Simulation summary

formula & symmetry & case & theory & remark & bulk CBM minus lowest unoccupied surface-state energy [eV] & azimuthally averaged tensile surface stress [N/m] \\
\hline
CuPt2S4(001) & P2/m & top layer a half-occupied layer of Pt, then Cu & r²SCAN & - & 0.30 & -0.1 \\
Bi6ZnO8(SO4)2 & C2 & (100) surface, ending in O over O & r²SCAN & - & 0.28 & 0.9 \\
Ba3InRu2O9 & P63/mmc & (10-10) surface, ending in half a plane of Ba2In2 over O & r²SCAN & - & 0.41 & 1.0 \\
Ba3Sc2O5S & P4/mmm & (112) surface, ending in Sc over Ba & r²SCAN & - & 1.43 & -0.3 \\
calcium metaborate-I(001) & - & top layer O, then B & r²SCAN & - & 0.33 & 1.0 \\
AlGeP(11-20) & P3m1 & top layer AlGeP, then AlGeP & r²SCAN & - & 0.60 & 0.6 \\
sulvanite Cu3NbS4 & P-43m & (110) surface, ending in half a plane of Cu2S2 over CuNbS2 & r²SCAN & - & 0.20 & 0.1 \\
ilmenite-type ZnSiO3 & R-3 & (11-23) surface, ending in Zn over 2 O & r²SCAN & - & 0.66 & -0.2 \\
Lu2Cu2O5(100) & Pna21 & top layer a half-occupied layer of O, then Cu, Lu, a half-occupied layer of O, O, 2 O, Lu, Cu, Cu, Lu, 2 O, O, 2 O, Lu, Cu, Cu, Lu, 2 O, O, 2 O, Lu, Cu, Cu, Lu, 2 O and O & r²SCAN & - & 0.57 & 0.3 \\
LiPrO2(102) & P21/c & top layer PrO, then O & r²SCAN & 4f levels left out & 0.31 & 0.6 \\
BiZrO4 & P-1 & (010) surface, ending in 2 O over Bi & r²SCAN & - & 0.21 & 1.0 \\
wurtzite gallium phosphide(21-30) & - & top layer GaP, then GaP & r²SCAN & - & 0.15 & 0.4 \\
BeSnAsP(010) & Cc & top layer P, then Be & r²SCAN & - & 0.40 & 0.5 \\
Ba3Al3P5 & R-3c & (0001) surface, ending in 3 Ba over 3 P & r2SCAN+rVV10 & - & 0.11 & 0.8 \\
Mg6Se5S(10-1) & C2/m & top layer Mg6Se5S, then Mg6Se5S & r²SCAN & - & 0.12 & 1.5 \\
double perovskite strontium nickel tungstate(001) & I4/m & top layer a half-occupied layer of Sr2O2, then NiWO4 & r2SCAN+U & - & 0.71 & 0.8 \\
BiCuPdS3(010) & P212121 & top layer BiCuPdS3, then BiCuPdS3, pattern: 2 of 2 that end so & r²SCAN & - & 0.23 & 0.9 \\
CaBiS2F(100) & P4/nmm & top layer CaBiS2F, then CaBiS2F & r2SCAN+rVV10 & - & 0.35 & 0.4 \\
K2NiF4-type dicalcium silicate(110) & - & top layer a half-occupied layer of O, then Ca2SiO2 & r²SCAN & - & 0.51 & 0.1 \\
SrIrTeO6(0001) & P312 & top layer a half-occupied layer of IrTe, then 3 O & r²SCAN & - & 0.30 & 0.4 \\
C20H28N8Na2NiO6 & P-1 & (101) surface, ending in 2 H over C2NH2 (out of C4ONH5), NH2, C, H, C, NH2, C2OH3 (out of C4ONH5), C2N, C2OH and O & r2SCAN+rVV10 & - & 0.95 & 0.1 \\
hexagonal antiperovskite Ba3SbN(10-11) & - & top layer a half-occupied layer of N, then 2 Ba & r2SCAN+rVV10 & - & 0.34 & 0.4 \\
LiCaMgSiN3 & C2/m & (11-2) surface, ending in Li over MgSiN & r²SCAN & - & 1.33 & 1.4 \\
AgCuAl2S4 & I-42m & (103) surface, ending in half a plane of Ag over S & r²SCAN & - & 0.20 & 0.6 \\
BaCuO2 (barium cuprate) & Cmcm & (001) surface, top layer BaCuO2, then BaCuO2, pattern: 2 of 2 that end so & r²SCAN & - & 0.25 & 1.4 \\
Ba4InNbO8(111) & Cmmm & top layer O, then 2 Ba & r²SCAN & - & 0.53 & 0.6 \\
C12H8MnN4S2(010) & C2/c & top layer 4 H (out of MnH4S2), then 2 C, 2 C, 2 C, 2 C, 2 H, C2N2, 2 H, MnS2 (out of MnH4S2) and 2 C & r2SCAN+rVV10 & - & 0.85 & 0.1 \\
Ba3BiN(10-11) & P63/mmc & top layer a half-occupied layer of N, then 2 Ba & r2SCAN+rVV10 & - & 0.42 & 0.4 \\
LuBiO3 & Pnma & (001) surface, ending in 2 O over O & r²SCAN & - & 0.73 & 1.4 \\
LaMgB3O7 & Cmme & (010) surface, ending in half a plane of LaO over BO & r²SCAN & - & 0.59 & -1.5 \\
Bi3O5(010) & P-1 & top layer Bi, then Bi, O and 2 O & r²SCAN & - & 0.49 & 2.5 \\
L-Mg2NF(101) & - & top layer F, then Mg & r²SCAN & - & 0.61 & 1.8 \\